First-principles data

Within EV93, Au3In2Pd6Sb(0 0 1) surface (space group Immm) (d_slab = 6.4 Å) is found to have a DOS within ~0.2 eV of EF of 0.490 states/eV per atom.
A neutral In-on-Ga antisite (site 1 of 2) in InCu3Ga4O8 (space group Pmm2) (32-atom cell) was studied in HSE, where its calculated highest occupied to lowest unoccupied eigenvalue gap equals 0.000 eV.
Ba2Ga10Ir3Rh (space group Cm) was studied in GGA-PBEsol (remark: doubtful: the cell and its end members may not have kept one structure), where its mixing energy relative to BaIr2Ga5 and BaRh2Ga5 in the Immm structure equals -0.172 meV atom⁻¹.
The (101) surface of SrRuGa (space group P4/nmm) (15.1 Å film) was studied in GGA-PBEsol, where its DOS within ~0.2 eV of EF equals 0.607 states/eV per atom.
AuC2Na (space group P4/mmm) was studied in HSE, where its B0 equals 47 GPa.
Within GGA-PBEsol, the (110) surface of Y2CoAl (space group P4/mmm) (7.2 Å film) is found to have a surface energy γ of 1.36 J m-2.
Within r²SCAN, Ca2Cu3O5(1 0 0) surface (space group Cmmm) (d_slab = 7.7 Å) is found to have a work function Φ of 4.59 eV.
Within GGA-PBEsol, Ge2Ni2U (space group I4/mmm) is found to have a DOS within ~0.4 eV of EF of 1.663 states/eV per atom and a maximum spin magnetic moment on a single atom of 1.795 μB.
Within r2SCAN+rVV10, a neutral tin interstitial (Sn_i) in Pt2S3Se5Sn2 (space group P3m1) (vs. pure elements, 48 atoms/cell) is found to have an E_f of 0.87 eV.
ClCuIO2Sr2 (space group I4mm) was studied in GGA-PBEsol, where its DOS within ~0.4 eV of EF equals 0.152 states/eV per atom.
Within GGA-PBEsol, the (100) surface of Al2PAs (space group Pca21) (3.4 Å film) is found to have an ionization potential of 5.76 eV.
A neutral calcium vacancy defect (Vac_Ca) in As2Ba2Ca2O (space group I4/mmm) (vs. pure elements, 35 atoms/cell) was studied in r²SCAN, where its E_f equals 4.51 eV.